DFT results

Crystal	Method	Remark	Surface reaction energy ΔE, each adsorbate in its own cell [eV]
the reaction MoO2Br2* + AlH3* → AlH3Br* + MoO2Br* on Mo(110)	rev-vdW-DF2	this method puts whole depositions too far uphill; a bond is so stretched that an adsorbate may be little more than its pieces	0.10
the reaction CHCHCHCHCH* → CHCHCHCHC* + H* on Ru(0001)	optB88-vdW//rev-vdW-DF2	not checked against measurements	-0.46